Within r2SCAN, NaAgSiF6 (space group P312) is found to have a Bader partial charge averaged over Na sites of 0.94 e, a Bader partial charge averaged over Ag sites of 0.80 e, a Bader partial charge averaged over Si sites of 3.41 e and a Bader partial charge averaged over F sites of -0.86 e.
Pt2As2O7 (space group Fd-3m) was studied in r2SCAN, where its Bader partial charge averaged over Pt sites equals 1.68 e, its Bader partial charge averaged over As sites equals 1.66 e and its Bader partial charge averaged over O sites equals -0.96 e.
Sr3CoN3 (space group P63/m) was studied in r2SCAN, where its Bader partial charge averaged over Sr sites equals 1.42 e, its Bader partial charge averaged over Co sites equals 0.74 e and its Bader partial charge averaged over N sites equals -1.67 e.
Ba4AuP2 (space group Imma) was studied in r2SCAN+rVV10, where its Bader partial charge averaged over Ba sites equals 1.23 e, its Bader partial charge averaged over Au sites equals -1.04 e and its Bader partial charge averaged over P sites equals -1.85 e.
Mg14NiCoO16 (space group P4/mmm) was studied in r2SCAN+U, where its Bader partial charge averaged over Mg sites equals 1.74 e, its Bader partial charge averaged over Ni sites equals 1.25 e, its Bader partial charge averaged over Co sites equals 1.32 e and its Bader partial charge averaged over O sites equals -1.69 e.
Within r2SCAN+rVV10, Hg3SeS (space group P21/m) is found to have a Bader partial charge averaged over Hg sites of 0.32 e, a Bader partial charge averaged over Se sites of -0.39 e and a Bader partial charge averaged over S sites of -0.57 e.
Sc4OsCl4 (space group C2/c) was studied in r2SCAN, where its Bader partial charge averaged over Sc sites equals 1.59 e, its Bader partial charge averaged over Os sites equals -3.07 e and its Bader partial charge averaged over Cl sites equals -0.82 e.
MnAu6In (space group C2/m) was studied in r2SCAN, where its Bader partial charge averaged over Mn sites equals 1.09 e, its Bader partial charge averaged over Au sites equals -0.33 e and its Bader partial charge averaged over In sites equals 0.92 e.
Within r2SCAN, CsRb2ZnF6 (space group P21/c) is found to have a Bader partial charge averaged over Cs sites of 0.94 e, a Bader partial charge averaged over Rb sites of 0.91 e, a Bader partial charge averaged over Zn sites of 1.70 e and a Bader partial charge averaged over F sites of -0.74 e.
La2PdGe (space group Amm2) was studied in r2SCAN, where its Bader partial charge averaged over La sites equals 1.41 e, its Bader partial charge averaged over Pd sites equals -1.36 e and its Bader partial charge averaged over Ge sites equals -1.45 e.
Within r2SCAN+rVV10, α-RhBi4 is found to have a Bader partial charge averaged over Rh sites of -0.65 e and a Bader partial charge averaged over Bi sites of 0.16 e.
YAgAu2 (space group Pmmn) was studied in r2SCAN, where its Bader partial charge averaged over Y sites equals 1.82 e, its Bader partial charge averaged over Ag sites equals -0.12 e and its Bader partial charge averaged over Au sites equals -0.85 e.
Mg3H5F (space group P2/m) was studied in r2SCAN, where its Bader partial charge averaged over Mg sites equals 1.70 e, its Bader partial charge averaged over H sites equals -0.83 e and its Bader partial charge averaged over F sites equals -0.94 e.
Dy4RhIn (space group F-43m) was studied in r2SCAN, where its Bader partial charge averaged over Dy sites equals 0.99 e, its Bader partial charge averaged over Rh sites equals -2.42 e and its Bader partial charge averaged over In sites equals -1.50 e.
Within r2SCAN+rVV10, HfTi2Se6 (space group P-31m) is found to have a Bader partial charge averaged over Hf sites of 2.04 e, a Bader partial charge averaged over Ti sites of 1.73 e and a Bader partial charge averaged over Se sites of -0.92 e.
Mg2MnCr3S8 (space group R-3m) was studied in r2SCAN, where its Bader partial charge averaged over Mg sites equals 1.67 e, its Bader partial charge averaged over Mn sites equals 1.36 e, its Bader partial charge averaged over Cr sites equals 1.44 e and its Bader partial charge averaged over S sites equals -1.13 e.